Computed values

BaCaRu2O6 [I-42m] / optB88-vdW / energy of formation: -2.15 eV per atom
GaBP2 [P-4m2] / PBEsol / energy of formation: -0.21 eV per atom
Pd3Au3Sn2 [No. 38] / WC (remark: doubtful: it includes the strain energy of another functional's geometry) / energy of formation: -0.28 eV per atom
Ru4BiP [No. 99] / LAK / energy of formation: 0.20 eV per atom